{"formula": "methyl-terminated amorphous SiO2 with residual OH (2.8 Si-CH3 and 1.4 OH per nm²), a model of SiOCH", "case": "reaction O-H* + MoOCl4 → O-MoCl4(OH)*, 1.45 nm² supercell", "xc": "optB88-vdW//r²SCAN+rVV10", "remark": "r2SCAN+rVV10 missed its lab check on barriers; one patch of a glass that a learned potential made; the slab may have a lower form", "barrier height measured from the adsorbed state [eV]": 1.33, "TS energy relative to separated reactants [eV]": 0.47}
{"formula": "melt-quenched amorphous InGaZnO4 (quench rate 270 K/ps)", "case": "O atom (bonded to 2 In and 2 Zn at 2.04 to 2.37 Å), defect-free, melt-quenched sample 4", "xc": "r²SCAN with semicore states", "remark": "such values missed their lab check; a learned potential made the glass", "¹⁷O quadrupolar coupling constant C_Q [MHz]": 2.16}